Computed values

UMoB4 (Cmmm) | GGA-PBEsol | mean atomic volume 10.2 Å³/atom
(110) monoclinic In8Sn3 surface (C2/m, monoclinic), 13.0 Å thin film | HISS (remark: doubtful) | density of states within about 0.2 eV of the Fermi energy 0.383 states/eV per atom
triclinic ordered Ga0.125Al0.875P0.5As0.5 (P1, triclinic), neutral arsenic on the phosphorus site (As_P) (site 3 of 4), periodic cell with 32 atoms | vdW-DF3-opt2 | calculated max. energy gap near EF 1.394 eV | calculated occupied-unoccupied gap 1.394 eV
tau-Co23B6, copper atom occupying a cobalt lattice site (Cu_Co) (next to 12 Co), site fraction 1/23 | GGA-PBEsol | density of states within about 0.4 eV of the Fermi energy 1.004 states/eV per atom | spin polarization near the Fermi level -52.39 % | total magnetic moment per cell 26.5 Bohr magnetons | maximum local spin moment 1.948 Bohr magnetons